Calculated properties

Compound	Space group	System	Method	Quadrupole coupling eQVzz/h of ²⁷Al [MHz]	Net spin on the atom (in its Voronoi cell) [electrons]
wurtzite AlN	P6_3mc, #186	defect pair of interstitial nitrogen and a scandium atom occupying an aluminum lattice site (N_i–Sc_Al), charge +1, spin 1, about Cs symmetry, nucleus: Al with 4 N at 1.84 to 1.91 Å, 2.6 Å from the atom with the most spin, mean of 2 alike	PBEsol on HSE06 geometries	12.9	0.035